Simulation summary

Q: What does PBEsol on HSE06 geometries give for Cd on Ga's site next to In on Ga's site in wurtzite GaN (P63mc) (charge +1, spin 1, about C1 symmetry)?
A: The integrated spin density summed over all Cd sites is 0.06 electrons, the integrated spin density summed over all Ga sites is 0.01 electrons, the integrated spin density summed over all In sites is 0.00 electrons and the integrated spin density summed over all N sites is 1.92 electrons.

Q: What does DD-PBE0 on HSE06 geometries give for Cd on Ge's site in diamond-cubic Ge (Fd-3m) (at the measured lattice, charge -1, spin 1/2, about Cs symmetry) (remark: probably depends on the cell's size; sensitive to the k-mesh)?
A: The integrated spin density summed over all Cd sites is 0.07 electrons and the integrated spin density summed over all Ge sites is 0.93 electrons.

Task: estimate the PBEsol on HSE06 geometries result for Cd on Sn's site in rutile SnO2 (P42/mnm) (charge 0, spin 1, about D2h symmetry).
Answer: integrated spin density summed over all Cd sites 0.24 electrons, integrated spin density summed over all O sites 1.76 electrons and integrated spin density summed over all Sn sites -0.01 electrons